Crystal; Space group; System; Functional; Remark; Electron effective mass [m_e]
NbCoTe2; P3m1; -; r²SCAN+D3(BJ); -; 0.84
Al4AsCdSb3Se; Pm; -; HSE06; -; 0.15
PbGe2Br6; C2/m; -; rVV10; -; 0.38
BeHg3S3Te; R3m; -; PBEsol; -; 0.07
Na3LiH4Se4; P2; -; HSE06; -; 0.38
ordered In0.875Ga0.125Se; Cm; two-dimensional structure, 2 layers; r²SCAN+D3(BJ)-ATM; -; 0.17
MgV2Cl6; C2/m; sheet, 1 layer; HSE12; not the ground state; 0.88
S3Sb2Sc2Se3; Pm; -; BEEF-vdW; -; 0.80
AgZn2AlS4; I-42m; -; r²SCAN; -; 0.22
Na2ReI6; P-31m; -; BEEF-vdW; "not the ground state; doubtful"; 1.05
AlCd2In3O8; R-3m; -; PBEsol; -; 0.19
Na5BrI4; I4/mmm; -; r²SCAN; -; 0.30
Ba6PtS5; C2/m; -; SCAN+rVV10; doubtful; 1.27
MgCdSSe; Pm; -; mBEEF; -; 0.23
ordered Mo0.25W0.75O3; Cm; -; r²SCAN+rVV10; doubtful; 0.59
scandium digermanate; P21/c; -; r²SCAN; -; 0.62